crystal; symmetry; method; formation energy [eV atom⁻¹]
MgHfRuCu; F-43m; BEEF-vdW; -0.2